We ran r2SCAN+U on thorium plutonium oxide (ThPuO<sub>4</sub>) [#166] and found that its opposite-spin valence band edge below the VBM is 0.76 eV and its width of the fully spin-polarized energy window above the CBM is 0.97 eV. When RbLiCu<sub>2</sub>(SO<sub>4</sub>)<sub>2</sub>(OH)·H<sub>2</sub>O [#8] is calculated with r2SCAN+U, the opposite-spin valence band edge below the VBM is 1.42 eV and the width of the fully spin-polarized energy window above the CBM is 2.54 eV.